DFT results

We ran PBEsol on ordered Mg$_{0.5}$Zn$_{0.5}$WO$_{4}$ in P2, No. 3 (ε_[001] = +1.2%, uniaxial) and found that its longest distance from Zn to its first shell of neighbours is 2.179 Å and its mean transverse strain is -0.376 %.
We ran PBEsol on Co3Ni2Si10 in I4/mmm and found that its calculated band gap is 0.00 eV.
We ran PET-OMat-S (machine-learned potential) on MnSnTi2O6 in R3 and found that its bulk modulus is 116 GPa.
When C2 V1 W1 in Pmm2, No. 25 is calculated with r2SCAN, the density is 10.87 g/cm³, the mean distance to the nearest neighbour is 2.151 Å, the lattice constant a is 2.765 Å, the lattice constant b is 2.874 Å, the lattice constant c is 4.975 Å and the mean distance from the V site to its 6 nearest neighbours is 2.146 Å.